Computed values

formula & space group & system & theory & result \\
\hline
Cd3 Mg1 S1 Te3 & Pm & - & HSE06 & ρ 5.011 g cm⁻³; average nearest-neighbor distance 2.674 Å; a-axis length 7.776 Å; unit-cell parameter b 4.503 Å; cell length c 7.781 Å; lattice angle β of the conventional cell 109.2 ° \\
Al3 As3 Ga1 Sb1 & P3m1 & (0001) in-plane biaxial strain of +1.2% & PET-MAD-S 1.6 (machine-learned potential) & cell volume per atom 25.0 A^3/atom \\
Ni2 Sc1 Zr1 & Cmmm & - & PET-OMat-S (machine-learned potential) & cell volume per atom 16.2 A^3/atom \\
O4 Pb3 Sr1 & Pm & - & r2SCAN+rVV10 & ρ 8.873 g cm⁻³; average nearest-neighbor distance 2.259 Å; a-axis length 5.338 Å; unit-cell parameter b 4.857 Å; cell length c 5.592 Å; lattice angle β of the conventional cell 93.69 ° \\